Relaxed structures from a DFT study of the aqueous cleavage of the Si-P bond of SiF3-PH2 (a cluster model of phosphorus-doped silicon) by HF; 3 further explicit waters

They can include metastable forms and fragments. Learned potentials proposed many of the starting structures.

The reactants' complex (4 F, 9 H, 3 O, 1 P and 1 Si atoms, singlet), relaxed in B3LYP-D4 in a continuum of water:
18
pbc="F F F"
F 0.148 -3.389 1.196
Si 0.422 -1.993 0.418
F 1.903 -1.67 0.944
F -0.617 -1.024 1.162
P 0.197 -2.449 -1.748
F -1.162 2.852 1.173
O -1.373 1.522 -1.28
O 1.033 1.901 1.566
O 0.91 0.273 -0.585
H -0.646 -3.57 -1.523
H -0.859 -1.521 -1.929
H -0.246 2.461 1.384
H -1.476 2.022 -0.444
H -2.12 0.904 -1.298
H 1.122 1.258 0.813
H 1.063 1.367 2.376
H 1.603 0.349 -1.26
H 0.096 0.705 -0.963

The products' complex (4 F, 9 H, 3 O, 1 P and 1 Si atoms, singlet), relaxed in B3LYP-D4 in a continuum of water:
18
pbc="F F F"
F -3.215 0.731 1.978
Si -2.418 -0.105 0.752
F -3.727 0.038 -0.211
F -2.323 -1.428 1.701
P 3.089 -0.602 0.916
F -1.618 -0.955 -0.481
O 0.894 1.147 -0.741
O 0.02 -0.358 -2.579
O -1.192 1.038 0.722
H 2.669 -1.131 2.161
H 4.338 -0.106 1.362
H -0.724 -0.683 -2.03
H -0.39 0.106 -3.328
H 1.619 0.652 -0.265
H 3.579 -1.819 0.382
H 0.619 0.576 -1.566
H 0.069 1.127 -0.122
H -1.291 1.772 1.348

An intermediate (4 F, 9 H, 3 O, 1 P and 1 Si atoms, singlet), relaxed in B3LYP-D4 in a continuum of water:
18
pbc="F F F"
F -2.118 0.285 2.686
Si -0.951 0.689 1.614
F -1.438 -0.665 0.622
F 0.47 -0.098 1.899
P -1.19 2.02 -0.196
F -0.437 1.971 2.583
O 0.171 -1.57 -1.246
O 0.76 0.54 -2.557
O 2.063 -1.925 0.417
H -1.592 3.217 0.44
H -2.482 1.585 -0.579
H -0.541 -1.274 -0.616
H 0.431 -0.737 -1.803
H 0.976 -1.787 -0.633
H 1.713 0.726 -2.525
H 0.346 1.244 -2.015
H 1.683 -1.392 1.141
H 2.135 -2.827 0.769

An intermediate (4 F, 9 H, 3 O, 1 P and 1 Si atoms, singlet), relaxed in B3LYP-D4 in a continuum of water:
18
pbc="F F F"
F 0.778 -1.104 -2.791
Si -0.059 -0.183 -1.676
F -1.072 0.523 -2.776
F 1.087 1.031 -1.726
P 1.509 -1.295 0.023
F -1.094 -1.443 -1.314
O -0.796 0.707 -0.267
O 0.584 2.561 0.94
O -2.125 -0.531 1.597
H 1.545 -2.704 0.015
H 2.883 -1.005 -0.089
H 1.311 -1.054 1.398
H -1.326 0.195 0.427
H -3.024 -0.768 1.318
H 1.507 2.287 1.066
H 0.252 2.736 1.835
H -0.253 1.425 0.197
H -1.706 -1.377 1.823

The products' complex (4 F, 9 H, 3 O, 1 P and 1 Si atoms, singlet), relaxed in B3LYP-D4 in a continuum of water:
18
pbc="F F F"
F 0.191 -3.212 0.619
Si 0.744 -1.645 0.604
F -0.75 -0.999 0.951
F 2.236 -2.076 -0.008
P -1.717 1.081 -1.762
F 1.247 -1.67 2.189
O 0.186 -1.518 -1.23
O 0.158 2.029 1.722
O 1.325 0.13 0.424
H -3.092 0.965 -1.44
H -1.463 2.216 -0.952
H -1.898 1.789 -2.975
H 0.899 -1.554 -1.892
H 0.856 0.861 0.958
H -0.212 1.728 2.568
H -0.608 2.338 1.211
H -0.386 -0.735 -1.46
H 2.284 0.272 0.474

An intermediate (4 F, 9 H, 3 O, 1 P and 1 Si atoms, singlet), relaxed in B3LYP-D4 in a continuum of water:
18
pbc="F F F"
F -0.111 -1.239 -1.035
Si -0.802 0.196 -1.305
F -1.421 0.498 -2.764
F -0.616 1.427 -0.272
P 1.361 0.866 -2.219
F -2.247 -0.26 -0.653
O 0.627 -1.238 2.02
O 1.707 1.3 1.762
O -2.136 -1.069 2.097
H 1.434 2.192 -2.676
H 1.803 0.116 -3.321
H -2.373 -0.859 1.176
H 1.308 0.401 1.847
H 0.816 -1.727 1.205
H 2.43 0.775 -1.312
H 1.145 1.745 1.11
H -0.359 -1.204 2.063
H -2.567 -1.92 2.276
